{"compound": "monoclinic BaVO2(AsO4)", "space_group": "P21/c", "system": "hole-type charge carriers", "method": "HSE06 with spin–orbit coupling", "Seebeck coefficient at 600 K and a carrier concentration of 1e+18 cm⁻³ [μV K⁻¹]": 745, "Seebeck coefficient at 600 K and a carrier concentration of 1e+19 cm⁻³ [μV K⁻¹]": 546, "Seebeck coefficient at 600 K and a carrier concentration of 1e+20 cm⁻³ [μV K⁻¹]": 348, "Seebeck coefficient at 600 K and a carrier concentration of 1e+21 cm⁻³ [μV K⁻¹]": 148}
{"compound": "CdZnTeSe", "space_group": "Cc", "system": "holes", "method": "r²SCAN with spin–orbit coupling", "Seebeck coefficient at 600 K and a carrier concentration of 1e+18 cm⁻³ [μV K⁻¹]": 564, "Seebeck coefficient at 600 K and a carrier concentration of 1e+19 cm⁻³ [μV K⁻¹]": 369, "Seebeck coefficient at 600 K and a carrier concentration of 1e+20 cm⁻³ [μV K⁻¹]": 196, "Seebeck coefficient at 600 K and a carrier concentration of 1e+21 cm⁻³ [μV K⁻¹]": 74}